DFT-LDA run on perovskite BaZrO3 with 1 Bi for Ba and 1 Li for Ba in 8 formula units, lowest arrangement found, stress-free, space group P4mm, pseudocubic axes a ≤ b ≤ c (remark: the same calculation in r2SCAN+rVV10 missed its lab check; the cell is polar, so this may be a frozen ferroelectric's response) finished: soft phonon frequency for polarization along a = 112 1/cm, soft-mode wavenumber along b = 112 1/cm, polar soft-mode frequency ωSM along c = 78 1/cm, soft-mode share of the a-axis lattice permittivity = 0.17, soft-mode share of the b-axis lattice permittivity = 0.17, ratio of the soft-mode dielectric strength to the ionic permittivity along c = 0.14
DFT-LDA run on perovskite CaTiO3 with 1 Bi for Ca and 1 Na for Ca in 8 formula units, lowest arrangement found, stress-free, space group Pm, pseudocubic axes a ≤ b ≤ c (remark: the same calculation in r2SCAN+rVV10 missed its lab check; the perovskite cell's tilts and polarity may come from its cation order; the cell is polar, so this may be a frozen ferroelectric's response) finished: soft phonon frequency for polarization along a = 96 1/cm, soft-mode wavenumber along b = 102 1/cm, polar soft-mode frequency ωSM along c = 133 1/cm, soft-mode share of the a-axis lattice permittivity = 0.16, soft-mode share of the b-axis lattice permittivity = 0.37, ratio of the soft-mode dielectric strength to the ionic permittivity along c = 0.32